DFT results

Crystal & System & Theory & Remark & Mean bond length of H2O bound to 1 cation (at the surface) [Å] & Mean Bader charge of H2O bound to 1 cation (at the surface) [e] \\
\hline
isolated slab with 6 metal-atom layers built from bulk P21/c ZrO2 in the (001) orientation & 2 H2O adsorbed on each surface per 27 Å² cell & r2SCAN+rVV10 & not checked against measurements & 2.38 & 0.02 \\